ordered PtSe₁.₅Te₀.₅, 2D form
functional: r²SCAN+D3(BJ)
lattice parameter a: 3.771 Å
lattice parameter b: 6.527 Å
distance between the outermost atomic planes: 8.570 Å

orthorhombic ordered ZrFe₄Si₀.₅Ge₁.₅ (No. 38)
functional: MACE-MPA-0 (machine-learned potential)
mean atomic volume: 13 Å3/atom

monoclinic Ni₈ScP₂ (No. 12), (001) facet, thickness t = 20.2 Å
functional: PBEsol
density of states within about 0.2 eV of the Fermi energy: 0.705 states/eV per atom

tetragonal Mo₃TaTi₂ (No. 99), (110) facet, thickness t = 6.7 Å
functional: HSE06
density of states within about 0.2 eV of the Fermi energy: 0.626 states/eV per atom

monoclinic HgTl₂Br₄ (No. 12), (100) facet, thickness t = 11.8 Å
functional: PET-MAD-S 1.6 (machine-learned potential)
surface formation energy: 0.2 J/m2

monoclinic Zn₂Pd₃Pt₂ (No. 12), (100) facet, thickness t = 8.7 Å
functional: r2SCAN
density of states within about 0.2 eV of the Fermi energy: 0.808 states/eV per atom

TiSn3S8 (R-3m), neutral Sn interstitial, 24-atom cell
functional: r2SCAN
remark: doubtful: the moment doesn't fit the electron count, so bands are partly filled on this k-mesh
net spin magnetisation per cell: 0.962 Bohr magnetons
highest spin moment of any atom: 0.476 Bohr magnetons

CsRbPtC2 (P3m1)
functional: rev-vdW-DF2
remark: doubtful
directional harmonic mean hole mass ⟨1/mh*⟩⁻¹: 0.375 m0

tetragonal SnCdPb₂Te₄ (No. 99)
functional: LDA
density of states within about 0.2 eV of the Fermi energy: 0.124 states/eV per atom

Ta2CrFe (Pm-3m)
functional: PBEsol
density of states within about 0.4 eV of the Fermi energy: 0.720 states/eV per atom
spin polarisation of the electronic states near the Fermi level: 8.75 %
highest spin moment of any atom: 0.502 Bohr magnetons

monoclinic Al₄RhIr (No. 12)
functional: PBEsol
minimum optical phonon frequency ω_min at the Γ point (imaginary modes negative): 109.6 cm⁻¹

orthorhombic YGe₃ (No. 63), (100) facet, thickness t = 6.0 Å
functional: r2SCAN
theoretical band gap Eg: 0.0 eV

trigonal Bi₂RuSc₃Y₃ (No. 157)
functional: SOGGA11
density of states within about 0.4 eV of the Fermi energy: 0.945 states/eV per atom

orthorhombic Ga₂Fe₃Re₃ (No. 47)
functional: PBEsol
density of states within about 0.4 eV of the Fermi energy: 0.942 states/eV per atom
spin polarisation of the electronic states near the Fermi level: -16.63 %
highest spin moment of any atom: 2.279 Bohr magnetons

tetragonal Os₂YbSi₂ (No. 139)
functional: r2SCAN
density of states within about 0.4 eV of the Fermi energy: 0.422 states/eV per atom

PbPdO2 (Imma), neutral Pb vacancy, 32-atom cell, from the pure elements
functional: r²SCAN+rVV10
E_f: 3.7 eV

monoclinic Ta₂ScYO₈ (No. 3)
functional: r2SCAN
formation energy from the elements: -3.5 eV per atom

rhombohedral Ni₂CuGeO₆ (No. 146)
functional: r2SCAN
net magnetic moment μ: 0.3 Bohr magnetons per atom

trigonal Au₆SrBa₂ (No. 162), neutral O at an interstitial site, 27-atom supercell
functional: LDA
remark: doubtful: the average over energy may be far from the value at the Fermi level itself, and can even change the other way
density of states within about 0.4 eV of the Fermi energy: 0.284 states/eV per atom

ScAgGe (P-6m2)
functional: r²SCAN+SOC
remark: doubtful: it includes the strain energy of another functional's geometry
formation energy from the elements: -0.5 eV per atom

cubic Lu₈CNO₆ (No. 225)
functional: r2SCAN
mean atomic volume: 13 Å3/atom

CuInSiTe4 (I-4), Co substituting for Cu, 1 in 5
functional: HISS
net spin magnetisation per cell: 4 Bohr magnetons
highest spin moment of any atom: 2.555 Bohr magnetons

cubic InCuCoNb (No. 216), (110) facet, thickness t = 6.5 Å
functional: r2SCAN
average distance from each atom to its closest neighbor: 2.549 Å
film thickness measured between the outermost atomic centers: 4.828 Å
smallest interatomic separation: 2.460 Å

La4PdPSeS (P2/m)
functional: rev-vdW-DF2
remark: doubtful: it includes the strain energy of another functional's geometry
energy relative to the composition-weighted average of La₄PdPS₂ and La₄PdPSe₂ in their P2/m forms: 1.115 meV per atom